Calculated properties

Crystal & System & Theory & Remark & Mean Born effective charge of O along a [e] & Mean Born effective charge of O along b [e] & Mean Born effective charge of O along c [e] \\
\hline
Ba-substituted BaZrO3 perovskite (1 Ba replacing Zr, 1 O vacancy, 8-f.u. cell) & most stable configuration found, fully relaxed, P1 symmetry, pseudocubic a ≤ b ≤ c & PBEsol on r2SCAN+rVV10 geometries & not checked against measurements & -2.76 & -2.86 & -2.86 \\
BaTiO3 (perovskite, 8 f.u. cell, 4 La in place of Ba, 4 Al in place of Ti) & one SQS supercell, zero stress, Cc symmetry, apc ≤ bpc ≤ cpc & PBEsol on r2SCAN+rVV10 geometries & not checked against measurements & -2.81 & -2.81 & -2.82 \\
Sr-substituted SrZrO3 perovskite (1 Sr replacing Zr, 1 O vacancy, 8-f.u. cell) & most stable configuration found, fully relaxed, P1 symmetry, pseudocubic a ≤ b ≤ c & PBEsol on r2SCAN+rVV10 geometries & not checked against measurements & -2.65 & -2.69 & -2.69 \\